{"compound": "B6P5As", "space_group": "Cm", "system": "+2.25% shear strain between [001] and [010]", "method": "GFN1-xTB (tight binding)", "electron band mass [m_0]": 0.49}